{"formula": "Bi3O4HF2", "sg": "Cm, No. 8", "case": "no spin", "xc": "r2SCAN", "formation enthalpy [eV atom⁻¹]": -1.60}
{"formula": "SnO", "sg": "Cmce", "xc": "HSE06", "calculated energy band gap [eV]": 2.05, "experiment": "SnO (P4/nmm): band gap = 0.7 eV (indirect, approximate)"}
{"formula": "α-sodium aluminum hexahydride", "xc": "AFQMC on cohesion (against r2SCAN)", "auxiliary-field quantum Monte Carlo correction to the cohesive energy [eV atom⁻¹]": 0.02}
{"formula": "cesium selenide", "sg": "Fm-3m, No. 225", "xc": "r2SCAN+rVV10", "crystal density [g/cm^3]": 3.94, "energy relative to the most stable decomposition products [meV atom⁻¹]": 17, "cohesive energy [eV atom⁻¹]": 2.72, "experiment": "Cs2Se (phase not stated): density = 4.39 g/cm³ (pycnometric), cohesive energy = 2.85 eV per atom (heats of formation)"}
{"formula": "NiCoMn2", "sg": "Pm-3m, No. 221", "xc": "r2SCAN", "formation enthalpy [eV atom⁻¹]": -0.24}
{"formula": "K6MgSi8", "sg": "Pa-3", "xc": "r2SCAN", "crystal density [g/cm^3]": 1.59, "energy relative to the most stable decomposition products [meV atom⁻¹]": 30, "cohesive energy [eV atom⁻¹]": 3.05}
{"formula": "Fe2Sr3O5", "sg": "Cmmm, No. 65", "xc": "r2SCAN+U", "calculated energy band gap [eV]": 1.44}
{"formula": "BaLiAs", "sg": "P6_3/mmc, No. 194", "xc": "HSE06", "calculated smallest valence-to-conduction band separation at the same k-point [eV]": 1.55, "crystal density [g/cm^3]": 4.47}